First-principles data

## aqueous [Ni(NCS)(H2O)5]⁺, octahedral, triplet, ligand bound by 1 N; ligand, in any protonation state: thiocyanate
B3LYP-D4/C-PCM with no outer waters results
bond length from Ni to the ligand's N: 1.991 Å
shortest bond length from Ni to water: 2.099 Å
longest bond length from Ni to water: 2.113 Å